Simulation summary

SbAsSe3 [Pnma]
functional: r2SCAN+rVV10
layer exfoliation energy: 22.9 meV Å⁻²
exfoliation energy: 85 meV atom⁻¹
ionization potential of the 2D sheet: 5.31 eV

Ca2VO4Cl [Pbcm, orthorhombic], Ca vacancy (Vac(Ca)), 4d position, fractional coordinates 0.36, 0.53, 0.25
functional: r2SCAN with HSE06 band edges
number of unpaired electrons (q = -1): 1
number of unpaired electrons (q = -2): 0.00

Nb3SBr7 [P3m1, trigonal], Br vacancy (VBr), 3d site at (0.5, 0.5, 0.23), at the chemical potential limit giving the lowest defect formation energy
functional: r2SCAN+rVV10 with HSE06 band edges
remark: further charges may be stable
midgap formation energy: 1.28 eV

wurtzite ZnO, Mn interstitial migration, +2 charge state, unpaired electrons: 5
functional: DFT (r2SCAN)
3D migration barrier: 0.56 eV

Sm3Au3Bi4 [I-43d], Sm vacancy
functional: r2SCAN+rVV10 with HSE06 band edges
remark: 4f levels left out
trap level Et − Ev (0/-): 0.15 eV
trap depth Ec − Et (0/-): 0.62 eV
trap level Et − Ev (-/3-): 0.31 eV
trap depth Ec − Et (-/3-): 0.46 eV

SrCu(OH)4·H2O [P2/c, monoclinic], (100) facet, terminated by half a layer of O over H and H, from the bulk band edges
functional: DFT (r2SCAN)
electron affinity χ: 2.99 eV

CaZn3(CO3)4 [R32, rhombohedral], (01-12) facet, terminated by O over O, ZnC, O and O, from the bulk band edges
functional: hybrid DFT (HSE06)
electron affinity χ: 1.83 eV

SrThBr6 [Pmma], La on Sr's site
functional: hybrid DFT (HSE06)
remark: further charges may be stable
trap level Et − Ev (+/0): 3.44 eV
trap depth Ec − Et (+/0): 0.37 eV

cotunnite-type CaH2 [Pnma], (100) surface, ending in H over H and Ca
functional: DFT (r2SCAN)
mean tensile surface stress (τ11 + τ22)/2: 0.8 N/m

La2CF2 [P-3m1, trigonal], (01-11) facet, terminated by F over La, from the bulk band edges
functional: DFT (r2SCAN)
electron affinity χ: 2.11 eV

Li2FeBr4 [Cmmm, orthorhombic], (201) facet, terminated by Br over Li2FeBr2
functional: r2SCAN+U
ESS − EV (filled surface states): 0.14 eV
energy of the lowest unoccupied surface state below the CBM: 0.17 eV
mean tensile surface stress (τ11 + τ22)/2: 0.4 N/m

epsilon-MoO3, O vacancy (VO), 2e site (0.6, 0.25, 0.18)
functional: r2SCAN+rVV10 with HSE06 band edges
remark: further charges may be stable
trap level Et − Ev (2+/+): 2.04 eV
trap depth Ec − Et (2+/+): 1.24 eV

Ca4GeN4 [P21/c, monoclinic], (10-1) facet, terminated by Ge over N, from the bulk band edges
functional: hybrid DFT (HSE06)
electron affinity χ: 2.03 eV

ZnSiAsP [Cc]
functional: r2SCAN with HSE06 band edges
p-type limit of EF − EV: -0.19 eV
n-type doping limit (E_CBM − EF): 0.23 eV

La3TiBi5 [P63/mcm, hexagonal], (0001) facet, terminated by TiBi (out of TiBi2) over La3Bi3 and, on the other side, terminated by Bi (out of TiBi2) over La3Bi3
functional: r2SCAN+rVV10
surface energy averaged over both terminations: 0.97 J/m²
directionally averaged mean tensile surface stress f: 0.4 N/m

rutile (TiO2), neutral Ti vacancy (VTi), Ti-rich
functional: DFT (r2SCAN)
defect formation energy (no ionic relaxation): 17.57 eV
change in net magnetisation: 2 μ_B

SrSeO3 [P21/c, monoclinic], H in an interstitial position (H(i))
functional: r2SCAN+rVV10 with HSE06 band edges
remark: further charges may be stable
ZPL (h⁺ capture at q = -1): 3.29 eV
Franck-Condon shift dFC for capture of a hole by a center of charge -1: 1.29 eV
average phonon energy for hole capture in charge state -1: 52 meV
classical barrier height Eb for nonradiative h⁺ capture at q = -1: 0.78 eV
emission peak energy for radiative hole capture in charge state -1: 2.00 eV
PL band width W(300 K) for hole capture by the -1 state: 0.70 eV

ZnTi(BO3)2 [P21/c, monoclinic], antisite Zn on the Ti sublattice (ZnTi), in the growth regime where the defect forms most readily
functional: r2SCAN with HSE06 band edges
remark: further charges may be stable
formation energy E_f of the defect with charge -1 for a Fermi level at the top of the valence band: 4.64 eV
formation energy E_f of the defect with charge -2 for a Fermi level at the top of the valence band: 6.34 eV

Hg2CdSe3 [Cc, monoclinic], (110) facet, terminated by Hg over Se and Cd and, on the other side, terminated by Se over Hg, Se, Hg, Se, Hg, Se and Cd
functional: r2SCAN+rVV10
surface energy averaged over both terminations: 0.44 J/m²
directionally averaged mean tensile surface stress f: 0.0 N/m

MgMnGa4Se8 [P-4, tetragonal], (100) facet, terminated by Se over half a layer of Se and MnGa2 and, on the other side, terminated by Se over half a layer of Se and MgGa2
functional: r2SCAN+rVV10
surface energy averaged over both terminations: 0.68 J/m²
ESS − EV (filled surface states): 0.71 eV
directionally averaged mean tensile surface stress f: 0.1 N/m

Sr3BiN [Pm-3m], interstitial Bi
functional: r2SCAN+rVV10 with HSE06 band edges
trap level Et − Ev (+/-): 0.19 eV
trap depth Ec − Et (+/-): 0.73 eV

LiSbF6 [R-3], (10-14) surface, ending in F over F, from the bulk band edges
functional: DFT (r2SCAN)
electron affinity χ: 4.95 eV

Sr2Zn2As3 [C2/m], Zn vacancy, site 4i at 0.46 0 0.19, in the growth that favours it most
functional: r2SCAN with HSE06 band edges
remark: further charges may be stable
formation energy E_f of the defect with charge -2 for a Fermi level at the top of the valence band: 1.09 eV

Mn3Co4Si [I4/mmm, tetragonal], (101) facet, terminated by Mn over Co, Mn, Co and Mn
functional: DFT (r2SCAN)
vacuum work function: 4.05 eV

Y2ZnS4 [Pnma, orthorhombic]
functional: r2SCAN with HSE06 band edges
p-type limit of EF − EV: 0.53 eV
n-type doping limit (E_CBM − EF): 0.34 eV

scheelite-type KTcO4, O vacancy (VO), in the growth regime where the defect forms most readily
functional: r2SCAN with HSE06 band edges
remark: further charges may be stable
midgap formation energy: 1.19 eV

CuCrZrS4 [Imma, orthorhombic], (001) facet, terminated by 2 S over 2 Zr, from the bulk band edges
functional: DFT (r2SCAN)
ionisation energy: 5.37 eV

CaAuAl [Pnma, orthorhombic], Al vacancy hopping, path: the easiest
functional: r2SCAN on a learned potential's paths
migration barrier: 1.68 eV

SmMg2H7 [P41212, tetragonal], (001) facet, terminated by half a layer of H over Mg, H, SmH3, H, Mg, 2 H, Mg, H, SmH3, H, Mg, 2 H, Mg, H, SmH3, H, Mg and 2 H
functional: DFT (r2SCAN)
surface energy γ: 0.59 J/m²

MgSe2O5 [Pbcn, orthorhombic], (110) facet, terminated by O over Mg, from the bulk band edges
functional: DFT (r2SCAN)
electron affinity χ: 3.03 eV

HfSiO4 [I41/amd, tetragonal], Y–P defect pair (YHf–PSi)
functional: hybrid DFT (HSE06)
association energy (positive = bound) for Fermi level at the valence band maximum: 0.19 eV
association energy (positive = bound) for Fermi level in the middle of the gap: 0.49 eV
association energy (positive = bound) for neutral pair from neutral constituents: 6.85 eV

Ta3N5 [Cmcm], interstitial N
functional: hybrid DFT (HSE06)
ZPL (h⁺ capture at q = 0): 1.15 eV
Franck-Condon shift dFC for capture of a hole by a center of charge 0: 1.11 eV
average phonon energy for hole capture in charge state 0: 64 meV
HR factor S, lower limit (h⁺ capture, charge state 0): 17.4
classical barrier height Eb for nonradiative h⁺ capture at q = 0: 0.00 eV